First-principles data

B on Al's site next to Y on Al's site in wurtzite AlN (P63mc) (charge -1, spin 1/2, about Cs symmetry, nucleus: Al with 4 N at 1.89 to 1.92 Å, 3.13 Å from the atom with the most spin, mean of 2 alike) was studied in r2SCAN on HSE06 geometries (remark: the isotropic part lacks core polarization), where its isotropic hyperfine parameter a for ²⁷Al equals 38.4 MHz and its axial part b of the aluminum-27 hyperfine interaction (A∥ = A_iso + 2b) equals 2.02 MHz.